Within DFT (PBEsol), Sc2Cd (space group P63/mmc) is found to have an elastic stiffness coefficient c33 of 129.4 GPa, an elastic stiffness coefficient c44 of 41.85 GPa, an isotropic Poisson ratio (VRH) of 0.272, a polycrystalline longitudinal elastic wave velocity v_l of 4.858 km s⁻¹, a shear sound speed (polycrystalline) of 2.720 km s⁻¹ and a Debye characteristic temperature from elastic data of 321.6 K.
Within DFT (PBEsol), rhombohedral TlFeB2O6 (space group No. 148) (remark: not the ground state) is found to have an elastic stiffness coefficient c33 of 171.0 GPa, an elastic stiffness coefficient c44 of 53.58 GPa, a maximum atom-resolved spin moment of 3.945 Bohr magnetons, an isotropic Poisson ratio (VRH) of 0.321, a polycrystalline longitudinal elastic wave velocity v_l of 6.225 km s⁻¹ and a shear sound speed (polycrystalline) of 3.195 km s⁻¹.
Within DFT (PBEsol), rhombohedral YZr3Al8 (space group No. 160) is found to have an elastic stiffness coefficient c33 of 218.1 GPa, an elastic stiffness coefficient c44 of 92.58 GPa, an isotropic Poisson ratio (VRH) of 0.181, a polycrystalline longitudinal elastic wave velocity v_l of 7.153 km s⁻¹, a shear sound speed (polycrystalline) of 4.465 km s⁻¹ and a Debye characteristic temperature from elastic data of 559.6 K.
Within DFT (PBEsol), tetragonal Ti2AgAl8 (space group No. 123) is found to have an elastic stiffness coefficient c33 of 125.2 GPa, an elastic stiffness coefficient c44 of 63.09 GPa, an isotropic Poisson ratio (VRH) of 0.272, a polycrystalline longitudinal elastic wave velocity v_l of 6.683 km s⁻¹, a shear sound speed (polycrystalline) of 3.741 km s⁻¹ and a Debye characteristic temperature from elastic data of 488.9 K.
tetragonal NbW2Pd3 (space group No. 123) was studied in DFT (PBEsol), where its elastic stiffness coefficient c33 equals 397.1 GPa, its elastic stiffness coefficient c44 equals 149.6 GPa, its ħω_p (directional average) equals 5.858 eV, its in-plane Drude plasma frequency equals 6.096 eV, its orientation-averaged ρλ product equals 9.133 10⁻¹⁶ Ω m² and its basal-plane ρλ equals 8.451 10⁻¹⁶ Ω m².
Within r2SCAN meta-GGA, hexagonal MoAlB4 (space group No. 191) is found to have an elastic stiffness coefficient c33 of 455.2 GPa, an elastic stiffness coefficient c44 of 78.70 GPa, an isotropic Poisson ratio (VRH) of 0.248, a polycrystalline longitudinal elastic wave velocity v_l of 9.079 km s⁻¹, a shear sound speed (polycrystalline) of 5.255 km s⁻¹ and a Debye characteristic temperature from elastic data of 848.1 K.
Within DFT-LDA, trigonal H2As2ZrO6 (space group No. 147) is found to have an elastic stiffness coefficient c33 of 37.09 GPa, an elastic stiffness coefficient c44 of 35.15 GPa, a highest phonon frequency at q = 0 for the cell used in the calculation of 2204 cm⁻¹ and an isotropic Poisson ratio (VRH) of 0.176.
Within DFT (PBEsol), Hg4SSe2Te (space group P4/mmm) is found to have an elastic stiffness coefficient c33 of 106.8 GPa, an elastic stiffness coefficient c44 of 16.51 GPa, an isotropic Poisson ratio (VRH) of 0.358, a polycrystalline longitudinal elastic wave velocity v_l of 3.058 km s⁻¹, a shear sound speed (polycrystalline) of 1.438 km s⁻¹ and a Debye characteristic temperature from elastic data of 168.1 K.
Within N12, hexagonal Na2Be2PAs (space group No. 187) is found to have an elastic stiffness coefficient c33 of 63.45 GPa, an elastic stiffness coefficient c44 of 22.06 GPa, an isotropic Poisson ratio (VRH) of 0.194, a polycrystalline longitudinal elastic wave velocity v_l of 6.262 km s⁻¹, a shear sound speed (polycrystalline) of 3.857 km s⁻¹ and a Debye characteristic temperature from elastic data of 489.4 K.
Sr2SSe (space group R-3m) was studied in r2SCAN meta-GGA, where its elastic stiffness coefficient c33 equals 81.93 GPa, its elastic stiffness coefficient c44 equals 39.73 GPa, its isotropic Poisson ratio (VRH) equals 0.227, its polycrystalline longitudinal elastic wave velocity v_l equals 4.748 km s⁻¹, its shear sound speed (polycrystalline) equals 2.823 km s⁻¹ and its Debye characteristic temperature from elastic data equals 302.0 K.
tetragonal Ti3Cu2 (space group No. 139) was studied in HSE06 hybrid DFT, where its elastic stiffness coefficient c33 equals 147.7 GPa, its elastic stiffness coefficient c44 equals 83.35 GPa, its isotropic Poisson ratio (VRH) equals 0.330, its polycrystalline longitudinal elastic wave velocity v_l equals 5.756 km s⁻¹, its shear sound speed (polycrystalline) equals 2.902 km s⁻¹ and its Debye characteristic temperature from elastic data equals 393.8 K. Measurements on Cu0.4Ti0.6 (alloy, amorphous) find a Debye temperature of 306 K (calorimetric, melt-spun ribbon, from low-temperature T^3 term, pulse calorimetry).
hexagonal LuTaAs2 (space group No. 194) was studied in HSE06 hybrid DFT, where its elastic stiffness coefficient c33 equals 210.3 GPa, its elastic stiffness coefficient c44 equals 97.98 GPa, its isotropic Poisson ratio (VRH) equals 0.254, its polycrystalline longitudinal elastic wave velocity v_l equals 4.613 km s⁻¹, its shear sound speed (polycrystalline) equals 2.650 km s⁻¹ and its Debye characteristic temperature from elastic data equals 323.9 K.
Within DFT (PBEsol), Ruddlesden-Popper Rb3Cd2Cl7 is found to have an elastic stiffness coefficient c33 of 44.18 GPa, an elastic stiffness coefficient c44 of 6.89 GPa, an isotropic Poisson ratio (VRH) of 0.321, a polycrystalline longitudinal elastic wave velocity v_l of 3.375 km s⁻¹, a shear sound speed (polycrystalline) of 1.733 km s⁻¹ and a Debye characteristic temperature from elastic data of 187.4 K.
rhombohedral Ge2MnSe4 (space group No. 166) was studied in rVV10, where its elastic stiffness coefficient c33 equals 35.83 GPa, its elastic stiffness coefficient c44 equals 8.17 GPa, its maximum atom-resolved spin moment equals 3.232 Bohr magnetons and its isotropic Poisson ratio (VRH) equals 0.284.
hexagonal potassium metagallate (space group No. 194) was studied in DFT-LDA, where its elastic stiffness coefficient c33 equals 261.8 GPa, its elastic stiffness coefficient c44 equals 56.66 GPa, its isotropic Poisson ratio (VRH) equals 0.281, its polycrystalline longitudinal elastic wave velocity v_l equals 6.659 km s⁻¹, its shear sound speed (polycrystalline) equals 3.676 km s⁻¹ and its Debye characteristic temperature from elastic data equals 539.6 K.
Within DFT (PBEsol), tetragonal ordered AlAs0.8Sb0.2 (space group No. 119) is found to have an elastic stiffness coefficient c33 of 99.94 GPa, an elastic stiffness coefficient c44 of 47.00 GPa, an isotropic Poisson ratio (VRH) of 0.270, an empirical Vickers hardness estimate of 5.544 GPa, a polycrystalline longitudinal elastic wave velocity v_l of 5.508 km s⁻¹ and a shear sound speed (polycrystalline) of 3.090 km s⁻¹.